Simulation summary

When vacancy-mediated cobalt diffusion in HfC (space group Fm-3m) (Hf-site substitutional–vacancy pair, vacancy also on the Hf site) is calculated with PBEsol on r2SCAN geometries, the μ(Co) at the transition state is 0 Bohr magnetons.
We ran TASK on r2SCAN geometries on α-Ga2O3 (R-3c) with Nb on 6.25% of the Ga sites (2.6×10²¹ cm⁻³) (periodic array of neutral dopants, at the undoped r2SCAN lattice, no spin-orbit coupling) (remark: not checked against measurements; one dopant per cell can't show mixed charge states) and found that its number of delocalized host-band carriers per dopant atom is 0.00.
We ran r2SCAN meta-GGA on W (space group Pm-3n) (A15, tension ∥ [100], all other σ_ij = 0) (remark: this method missed its lab check; in r2SCAN an instability sets in before the peak) and found that its tensile σ_ideal (first true-stress peak) is 49.0 GPa and its theoretical strength as a fraction of the modulus of elasticity E is 0.085.
We ran r2SCAN molecular dynamics on one impact of a neutral 25 eV Ar atom on fluorinated monoclinic HfO2(-111) with 18.3 F per nm², after 4.6 exchanges per nm² of O for 2 F (perpendicular impact on a slab at 0 K, lateral offsets of 0.85 Å from F lying 2.1 Å below the uppermost host atom and 1.61 Å from Hf lying 2.9 Å below it, depth negative above that atom) (remark: one trajectory, not a mean) and found that its projectile depth in the 1.2 fs snapshot is -2.51 Å, its projectile depth in the 7.1 fs snapshot is -1.86 Å, its projectile depth in the 13 fs snapshot is -1.21 Å, its projectile depth in the 18.9 fs snapshot is -0.56 Å, its projectile depth in the 24.8 fs snapshot is 0.08 Å and its projectile depth in the 30.9 fs snapshot is 0.70 Å.
When IrCl3 adsorbed on Ir(111) already carrying 4.8 C2H5 adsorbates per square nanometre (in-plane cell area 1.03 nm²) is calculated with RPBE//rev-vdW-DF2 (remark: the same calculation in rev-vdW-DF2 missed its lab check on clean surfaces; it may split as it lands), the change in adsorption energy relative to the clean surface (positive = weaker binding) is 1.79 eV.
We ran DFT (PBEsol) on the selenium–vacancy complex (Se(P)–V(P)) in zinc-blende GaP (space group F-43m) (most stable configuration on the diffusion path) (remark: a rival form or path lies close; not checked against measurements) and found that its minimum principal component of the elastic dipole tensor, charge state -2, Fermi level at the valence band maximum (positive for expansion) is -14.9 eV, its middle of the three eigenvalues of the elastic dipole P, charge state q = -2, Fermi level pinned at the VBM, P > 0 for expansion is 1.2 eV and its largest principal value of the elastic dipole tensor in charge state -2 with the Fermi level at the VBM (positive for lattice expansion) is 1.9 eV.
When Ge on Si's site next to O on C's site in 4H-SiC (space group P63mc) (4H polytype, charge +1, spin 1/2, on the hexagonal site of C and the quasi-cubic site of Si, about Cs symmetry, nucleus: Ge with 3 C at 1.93 Å, part of the defect and with the most spin) is calculated with r2SCAN on HSE06 geometries (remark: the isotropic part lacks core polarization), the isotropic component of the germanium-73 hyperfine tensor is -208 MHz and the anisotropic ⁷³Ge hyperfine coupling constant b (A∥ = a + 2b) is -27.0 MHz.
We ran HSE06 hybrid DFT on fluorine at the oxygen position (F(O)) in ZrSiO4 (space group I41/amd) (charge 0, spin 1/2, about Cs symmetry, nucleus: Zr with 8 O at 2.12 to 2.31 Å, 3.63 Å from the atom with the most spin) (remark: hardly checked against measurements for such a metal; this charge is never the stable one; much of the isotropic part may be the PAW potential's error; the isotropic part is numerically unsure by about 3 MHz; the orbital term is left out, and may be large; the isotropic part lacks core polarization) and found that its isotropic component of the ⁹¹Zr hyperfine tensor is -11.7 MHz.
When Sn substituting for Si at the (131) twin boundary in C54 TiSi2 (substituting for Si 0.4 Å from the boundary plane, one solute atom per 0.73 nm², with a the shortest axis and c the longest) is calculated with r2SCAN meta-GGA (remark: not checked against measurements), the bulk-to-segregation-site energy difference for the solute, substitutional in bulk TiSi2 as reference (negative = exothermic segregation) is -0.03 eV.
When the reaction Y-O-H* + GaMe3 → Y-O-GaMe2* + CH4 (next cycle's ligand exchange; following O-H* + YCp3 → O-Y(C5H5)2* + CpH and then O-Y(C5H5)2* + H2O → O-Y(C5H5)(OH)* + CpH and then O-Y(C5H5)(OH)* + H2O → O-Y(OH)2* + CpH; the grafted Y is bonded to three O and one OH of the surface) on α-cristobalite SiO2(101) with a single-silanol surface concentration of 4.9 × 10¹⁴ cm⁻² (in-plane supercell area of 1.63 nm²) is calculated with transition-state theory on rev-vdW-DF2//r2SCAN+rVV10 (remark: r2SCAN+rVV10 missed its lab check on barriers; a surface group had already gained or lost an atom, unlike in the equation; the starting fragment isn't quite the equation's), the base-10 logarithm of the forward reaction rate (s⁻¹ per vacant site) for the gaseous reactant at 1 Torr and 200 °C is -0.4, the base-10 logarithm of the forward reaction rate (s⁻¹ per vacant site) for the gaseous reactant at 1 Torr and 300 °C is -0.3, the base-10 logarithm of the forward reaction rate (s⁻¹ per vacant site) for the gaseous reactant at 1 Torr and 400 °C is -0.2, the log10(k_f/s⁻¹) at 100 °C starting from the adsorbed pre-reaction complex is -2.6, the log10(k_f/s⁻¹) at 200 °C starting from the adsorbed pre-reaction complex is 0.8 and the log10(k_f/s⁻¹) at 300 °C starting from the adsorbed pre-reaction complex is 3.0.
We ran r2SCAN+rVV10//rev-vdW-DF2 on solid Pt(C9H5F5NO)2 (C9H5F5NO has SMILES [O-]C(=Cc1ccccn1)C(F)(F)C(F)(F)F) (hypothetical molecular crystal, P21/c, primitive cell containing 2 f.u., structure prototype: the Pd analog) (remark: the same calculation in rev-vdW-DF2 missed its lab check on differences between like compounds; melting and decomposition are ignored) and found that its base-10 logarithm of the vapor pressure in Pa at 25 °C is -11.0, its base-10 logarithm of the vapor pressure in Pa at 150 °C is -2.1, its base-10 logarithm of the vapor pressure in Pa at 200 °C is 0.1, its base-10 logarithm of the vapor pressure in Pa at 250 °C is 1.9 and its subl. temp. (VP = 1 mmHg) is 531 K.
When the arsenic–boron complex (As(Ga)–B(Ga)) in zinc-blende GaAs (space group F-43m) (charge +1, spin 1/2, about Cs symmetry, nucleus: B with 4 As at 2.13 to 2.16 Å, part of the defect, 2.13 Å from the atom with the most spin) is calculated with r2SCAN on HSE06 geometries, the C_Q(¹¹B) is -0.13 MHz and the N↑ − N↓ in the atom's Voronoi cell is 0.023 electrons.
We ran harmonic transition-state theory on rev-vdW-DF2 on Al(CH3)2Cl* → Al(CH3)Cl* + CH3* on CH2CHCH2-precovered (3.3 nm⁻²) Al/Co-terminated CoAl(110) (in-plane cell area 0.91 nm²) (remark: this method missed its lab check on clean surfaces' barriers; the barrier may be too high, as the path starts above the reactants' lowest state; the saddle has no imaginary mode on a rigid slab; may be too fast, as any rise to the separated fragments isn't counted) and found that its log10 of the forward rate constant in s⁻¹ at 200 °C is 5.1, its log10 of the forward rate constant in s⁻¹ at 300 °C is 6.3, its log10 of the forward rate constant in s⁻¹ at 400 °C is 7.1 and its log₁₀ of the reaction probability per gas-surface collision at 300 °C, without blocking by the layer is -0.4.
When a Cl atom (bonded to Al; Cl-Al 2.12 Å; one of 2 alike) of intact adsorbed AlCl3 on Si(100)-(2×1) with the dangling bond of every dimer atom saturated by one F (surface coverage 0.85 nm⁻²) is calculated with PBEsol ΔSCF on r2SCAN+rVV10 geometries (remark: not checked against measurements; at best metastable, as a reacted form is lower), the Cl 2p3/2 binding energy shift relative to Cl bonded to Al in gas-phase AlCl3 is -1.53 eV.
We ran harmonic transition-state theory on RPBE//rev-vdW-DF2 on the reaction HfCpNCl* + H* → HfCpN* + HCl* on Hf/N-terminated HfN(100) (remark: only an estimate, as no saddle converged; a reactant or product has no intact minimum) and found that its log10 of the forward reaction rate per site in s⁻¹ at unit coverages and 200 °C is -25.5, its log10 of the forward reaction rate per site in s⁻¹ at unit coverages and 300 °C is -18.8 and its log10 of the forward reaction rate per site in s⁻¹ at unit coverages and 400 °C is -14.1.
When InSb (space group F-43m) doped with 4.5×10²⁰ cm⁻³ Se occupying 3.12% of the Sb sublattice (periodic impurity array (q = 0), undoped r2SCAN+rVV10 latt. params., w/o SOC) is calculated with HSE06 on r2SCAN geometries (remark: not checked against measurements), the Fermi level position above the conduction band edge of the undoped host in the rigid-band approximation (RBA) at the same electron count is 0.979 eV and the electronic density of states at E_F from the undoped band structure, rigidly filled with the same number of conduction electrons is 2.5e+21 per eV per cm³.